First-principles data

aqueous cleavage of the Si-O bond of Si(OPO(OH)2)(OSiH3)2-OSiH3 (a cluster model of SiO2) by HF with H3O⁺, 3 additional explicit water molecules, 1 M preassociated etchant, associative pathway | r²SCAN-D4/SMD//B3LYP-D4 (remark: this method missed its lab check) | Gibbs energy of the product complex relative to the separated reactants (25 °C): -7.0 kJ/mol
aqueous cleavage of the Si-O bond of Si(OH)3-OPO(OH)2 (a cluster model of phosphosilicate glass) by HF with H3O⁺, 3 additional explicit water molecules, 1 M preassociated etchant, associative pathway | DLPNO-CCSD(T)/CBS//B3LYP-D4 plus ωB97M-V/SMD solvation (remark: this method missed its lab check) | Gibbs energy of the product complex relative to the separated reactants (25 °C): -30.1 kJ/mol
aqueous SiH3-SnH3 + HF2⁻ reaction (Si–Sn cleavage, SiGeSn cluster model), 1 M etchant, 3 more waters treated explicitly, associative channel | DLPNO-CCSD(T)/CBS//B3LYP-D4 plus ωB97M-V/SMD solvation (remark: this method missed its lab check) | Gibbs energy of the product complex relative to the separated reactants (25 °C): -50.2 kJ/mol
aqueous cleavage of the Si-H bond of Si-H at a corner of a ten-atom cage cut from silicon and capped with H, as on a (111) face (a cluster model of silicon) by F⁻, 1 M etchant, 3 more waters treated explicitly, associative channel | LC-ωPBE-D3(BJ)/SMD//B3LYP-D4 (remark: this method missed its lab check) | Gibbs energy of the product complex relative to the separated reactants (25 °C): 19.0 kJ/mol
the aqueous cleavage of the Si-O bond of Si(OSiH3)F2-OSiH3 (a cluster model of SiO2) by HF2⁻ with NH4⁺, 3 further explicit waters, etchant at 1 mol/L, its parts already together, associative path | ωB97M-V/C-PCM//B3LYP-D4 (remark: this method missed its lab check) | Gibbs energy of the product complex relative to the separated reactants (25 °C): 1.1 kJ/mol
aqueous oxidation of the Si-As bond of SiH2(OH)-AsH2 (a cluster model of arsenic-doped silicon) by peracetic acid, 1 M etchant, +3 explicit H2O, multi-step oxidation | LC-ωPBE-D3(BJ)/SMD//B3LYP-D4 (remark: this method missed its lab check) | Gibbs energy of the product complex relative to the separated reactants (25 °C): -371.2 kJ/mol
reaction Si(OH)3-SiH3 + F⁻ (Si-Si cleavage, aqueous, Si cluster model), 1 M etchant, 4 more waters treated explicitly, associative channel | r²SCAN-D4/SMD//B3LYP-D4 (remark: this method missed its lab check) | Gibbs energy of the product complex relative to the separated reactants (25 °C): -95.7 kJ/mol
Si-Si cleavage step in aqueous HF2⁻ etching of the silicon beneath the native oxide (modeled with the Si(OSiH3)3-SiH3 cluster), 1 M etchant, 3 more waters treated explicitly, associative channel | ωB97M-V/SMD//B3LYP-D4 (remark: this method missed its lab check) | Gibbs energy of the product complex relative to the separated reactants (25 °C): -114.3 kJ/mol